Compound & Symmetry & System & Functional & Result \\
\hline
BaPtGa & No. 198 & (001) face, 6.8 Å thick film & PET-OMat-S (machine-learned potential) & surface formation energy 0.64 J/m2 \\
Sc$_{3}$Co$_{2}$In$_{4}$ & No. 174 & neutral Co vacancy (V$_{\mathrm{Co}}$) (9-fold site), 27 atoms per supercell, pure elements as reference & r²SCAN & defect formation enthalpy ΔH$_{f}$ 1.12 eV \\